| Formula | Case | Method | Remark | Infrared intensity (per cell, field normal to the surface) [km/mol] |
|---|---|---|---|---|
| α-cristobalite SiO2(101) with 4.9 single silanols per nm² | band of the bend of OH bonded to Hf and Si (one mode per cell) at the reacting site after the step Ga-O-H* + HfCl4 → Ga-O-HfCl3* + HCl (earlier: GaMe3 binds at O-H and loses Me as CH4, then H2O replaces the grafted group's Me with OH, releasing CH4 (twice)), 1.6 nm² cell | rev-vdW-DF2 | not checked against measurements; the product may have lower forms | 67 |
| uncovered (0001) face of ruthenium | band of the C-O stretch of CO bonded to W (the higher in wavenumber of 2 such; one mode per cell) at the reacting site before the step W(CO)5* → W(CO)4* + CO* (earlier: W(CO)6 dissociates at its bond to CO), 1.0 nm² supercell | r2SCAN+rVV10 | not checked against measurements | 700 |
| Si(100)-2×1 saturated with one NH2 and one H per dimer (NH2 groups aligned on one side of the row) | band of the Si-N stretch of NH2 bonded to Hf and Si (one mode per cell) at the reacting site after the step N-H* + HfCl4 → N-HfCl3* + HCl, 1.2 nm² supercell | DFT-PBEsol | not checked against measurements; the product may have lower forms | 11 |
| β-Si3N4(0001) with 6.0 NH2 and 6.0 NH per nm² | band of the Si-N stretch of NH2 bonded to Si (2 modes per cell) at the reacting site before the step N-H* + SiMe3Cl → N-SiMe3* + HCl, 1.5 nm² cell | r2SCAN+rVV10 | not checked against measurements | 45 |